{"formula": "a-InZnO (In:Zn = 1:2)", "case": "O atom (bonded to 4 Zn; 2.90 Å from the defect) at an O vacancy (charge 0; the missing O was bonded to 1 In and 3 Zn; nearest metals In at 1.9 Å, Zn at 2.0 Å, Zn at 2.5 Å, Zn at 2.6 Å and Zn at 3.3 Å)", "xc": "HSE06 on r²SCAN geometries", "remark": "such values missed their lab check; a learned potential made the glass; the structure isn't a minimum in HSE06; includes a lasting rearrangement of the glass; the sign means little, as η is near 1", "¹⁷O quadrupole coupling C_Q (eQV_zz/h) [MHz]": 2.17}
{"formula": "pristine am-InGaZnO4 surface", "case": "C atom (bonded to 2 H and C, and to Zn of the surface) of intact adsorbed GaEt3, coverage = 0.86/nm2", "xc": "r²SCAN ΔSCF on r²SCAN+rVV10 geometries", "remark": "not checked against measurements; one small patch, and a learned potential made the glass; partly dissociated, with a bond stretched by over 18%; at best metastable, as a reacted form is lower", "core-level C 1s binding-energy shift (relative to C bonded to 2 H, C and Ga in gaseous GaEt3) [eV]": 0.50, "initial-state part of the C 1s shift (relative to C bonded to 2 H, C and Ga in gaseous GaEt3) [eV]": 1.85, "final-state (screening) part of the C 1s shift (relative to C bonded to 2 H, C and Ga in gaseous GaEt3) [eV]": -1.35}
{"formula": "gas-phase oxidative addition Rh(MeCp) + Si2H6 → Rh(MeCp)(SiH3)2", "xc": "ωB97X-D3(BJ)", "Hirshfeld charge of Rh in the first reactant [e]": 0.23, "length of the reacting Si–Si bond in the second reactant [Å]": 2.33, "order of the reacting silicon-silicon bond in the second reactant from Mayer analysis": 0.95, "Hirshfeld partial charge on Si at the reaction site of the second reactant [e]": 0.2}
{"formula": "decomposition of surface-bound CH3C(CH3)OH to surface-bound CH3C(CH3)O and hydrogen adatom on Ru(0001)", "xc": "harmonic transition-state theory on RPBE//rev-vdW-DF2", "decadic logarithm of the forward rate coefficient in s⁻¹ at 200 °C": 6.9, "decadic logarithm of the forward rate coefficient in s⁻¹ at 300 °C": 8.0, "decadic logarithm of the forward rate coefficient in s⁻¹ at 400 °C": 8.8, "base-10 logarithm of the per-site reverse rate constant in s⁻¹ at 300 °C and unit coverages": 2.7}